Calculated properties

| formula | symmetry | system | functional | volume [Å^3/atom] |
|---|---|---|---|---|
| Ga2AlInAs3Sb | Cm | +1% biaxial strain in the (100) plane | PBEsol | 25.8 |
| BaGa₂Ge₂ | I4/mmm | - | HISS+SOC | 23.5 |
| C₄HfNb₂Ti | P2/m | - | HSE06 | 11.1 |
| Mo₃Ta₂Ti | Cmm2 | - | HSE06 | 16.4 |